When the gas-phase dissociative ionization e⁻ + GeH2(NH2) → GeH2 + NH2⁺ + 2 e⁻ is calculated with ωB97M-V//ωB97X-D3(BJ) (remark: not checked against measurements), the 0 K thermochemical limit for the reaction is 13.59 eV. We ran B2GP-PLYP-D3(BJ)//ωB97X-D3(BJ) on the gas-phase ion-pair formation e⁻ + CH2ClCH2Cl → CH2Cl⁺ + CH2Cl⁻ + e⁻ (parent molecule: 1,2-dichloroethane) (remark: not checked against measurements) and found that its 0 K thermochemical limit for the reaction is 11.77 eV. We ran B2GP-PLYP-D3(BJ)//ωB97X-D3(BJ) on the gas-phase dissociative ionization e⁻ + SnMe3(OMe) → SnMe2(OMe) + CH3⁺ + 2 e⁻ (remark: not checked against measurements) and found that its 0 K thermochemical limit for the reaction is 12.64 eV. When Cl⁻ formation from gaseous BFCl by electron-induced ion-pair dissociation, leaving BF⁺ is calculated with ωB97M-V//ωB97X-D3(BJ) (remark: not checked against measurements), the 0 K thermochemical limit for the reaction is 10.25 eV. When the gas-phase ion-pair formation e⁻ + BMeCl2 → BCl2⁺ + CH3⁻ + e⁻ is calculated with r²SCAN-D4//ωB97X-D3(BJ) (remark: not checked against measurements), the 0 K thermochemical limit for the reaction is 11.78 eV. We ran B2GP-PLYP-D3(BJ)//ωB97X-D3(BJ) on the gas-phase dissociative electron attachment e⁻ + TiCpBr2 → TiBr2 + Cp⁻ (remark: not checked against measurements) and found that its 0 K thermochemical limit for the reaction is 2.31 eV. When the gas-phase ion-pair formation e⁻ + ZnMe(Me-amd) → ZnMe⁺ + Me-amd⁻ + e⁻ (Me-amd: N,N'-dimethylacetamidinato) is calculated with PBE0-D3(BJ)//ωB97X-D3(BJ) (remark: not checked against measurements), the 0 K thermochemical limit for the reaction is 9.25 eV. We ran B2GP-PLYP-D3(BJ)//ωB97X-D3(BJ) on the gas-phase dissociative electron attachment e⁻ + C2F3I → C2F3 + I⁻ (parent molecule: trifluoroiodoethylene) (remark: not checked against measurements) and found that its 0 K thermochemical limit for the reaction is -0.04 eV. We ran r²SCAN-D4//ωB97X-D3(BJ) on dissociative electron ionisation of an isolated BHCl molecule into BCl⁺, atomic hydrogen and 2 outgoing electrons (remark: not checked against measurements) and found that its 0 K thermochemical limit for the reaction is 12.56 eV. When the gas-phase dissociative electron attachment e⁻ + CHF2CHF2 → CHF2CF2 + H⁻ (parent molecule: 1,1,2,2-tetrafluoroethane) is calculated with PBE0-D3(BJ)//ωB97X-D3(BJ) (remark: not checked against measurements), the 0 K thermochemical limit for the reaction is 3.60 eV. We ran PBE0-D3(BJ)//ωB97X-D3(BJ) on dissociative electron ionisation of an isolated WSF molecule into WF⁺, atomic sulfur and 2 outgoing electrons (remark: not checked against measurements) and found that its 0 K thermochemical limit for the reaction is 13.69 eV. When the Pt⁺ + OH + 2e⁻ product channel in the electron ionization of gas-phase Pt(OH) is calculated with r²SCAN-D4//ωB97X-D3(BJ) (remark: not checked against measurements), the 0 K thermochemical limit for the reaction is 12.50 eV.